{"compound": "Sr3NPo", "space_group": "Pm-3m", "system": "(310) surface", "method": "r2SCAN+rVV10", "surface energy [J/m2]": 0.43}
{"compound": "(111) orthorhombic LaRu₂B₂ surface", "space_group": "Fddd", "method": "GGA-PBE", "surface energy [J/m2]": 1.49}
{"compound": "HgTiTe2", "space_group": "P63/mmc", "system": "(0001) surface", "method": "r²SCAN", "surface energy [J/m2]": 0.08}
{"compound": "LaTh2", "space_group": "P6/mmm", "system": "(10-11) surface", "method": "GGA-PBE", "surface energy [J/m2]": 0.93}
{"compound": "(0001) trigonal Li₂SrO₂ surface", "space_group": "P-3m1", "method": "r²SCAN", "surface energy [J/m2]": 0.81}
{"compound": "Ca2Ir", "space_group": "Fm-3m", "system": "(331) surface", "method": "GGA-PBE", "surface energy [J/m2]": 0.67}
{"compound": "1H-CaAlSi", "space_group": "P-6m2", "system": "(10-12) surface", "method": "GGA-PBE", "surface energy [J/m2]": 0.90}
{"compound": "(021) monoclinic PbInCl₇ surface", "space_group": "C2/m", "method": "r2SCAN+rVV10", "surface energy [J/m2]": 0.15}